MACE-MPA-0+D3(BJ) (machine-learned potential) gives substitutional selenium on the bromine site (Se$_{Br}$) in CdI2-type MgBr$_2$ (biaxial ε$_∥$ = -0.5% on (0001), doping level 1/18) a substitutional energy of 2.0 eV.